First-principles data

Within rVV10, Ti2HfTe6 [#162] is found to have a lowest zone-centre optic mode frequency (negative when imaginary) of 64.79 cm^-1.
InV4SiC2 [#187] was studied in MACE-MPA-0 (machine-learned potential) (remark: without LO-TO splitting), where its top zone-centre optical mode equals 507 cm^-1.
MgRhCu2 [I-4m2] (on the lattice of MgAgCu2) was studied in PBEsol, where its ab-plane ρ × λ equals 10.31 10⁻¹⁶ Ω m² and its ρλ product along [001] equals 9.999 10⁻¹⁶ Ω m².
Within PBEsol+DMFT, Pd4AuIn [C2/m] is found to have a largest lasting magnetic moment of any d shell in the paramagnetic regime of 0.019 μB, an instantaneous d-shell moment (maximum over sites) of 0.658 μB and a quasiparticle mass enhancement factor m*/m_b of 1.043.
La6AsP2Sb3 [#12] was studied in HISS, where its density of states within about 0.4 eV of the Fermi energy equals 0.075 states/eV per atom and its formation energy referenced to the R-3m phases of La2AsSb and La2PSb equals 1.090 meV per atom.
Within r2SCAN, Cd2ZnSe3 [#24] is found to have a formation energy referenced to the P6222 phases of ZnSe and CdSe of 11.05 meV per atom.
Within PBEsol0, PbCaF4 [#123] is found to have an atomic volume of 15 Å^3/atom.
Ru2SrO6 [#162] ([1-100]–[0001] shear strain: +0.75%) was studied in PET-OMAD-S (machine-learned potential), where its strain energy equals 0.086 meV per atom and its tangential stress equals 0.296 GPa.
Within GW (G0W0@r²SCAN), AuRb2Cs2I3 [#65] is found to have a theoretical bandgap energy of 5.5 eV.
W3SSe5 [#156] was studied in rev-vdW-DF2 (remark: doubtful: it includes the strain energy of another functional's geometry), where its formation energy equals -0.3 eV per atom.
Within HSE06, Ru2CuAl3 [Amm2] is found to have a density of states within about 0.2 eV of the Fermi energy of 0.281 states/eV per atom, a VRH shear modulus G of 92.53 GPa, an E_Hill of 236.3 GPa, an isotropic Poisson ratio (VRH) of 0.277, a polycrystalline longitudinal sound velocity of 6.485 km s⁻¹ and a transverse wave speed c_T in a polycrystalline solid of 3.602 km s⁻¹.
aluminium monosulfide [#194] (P = 6 GPa) was studied in HSE06+D3, where its theoretical bandgap energy equals 1.9 eV.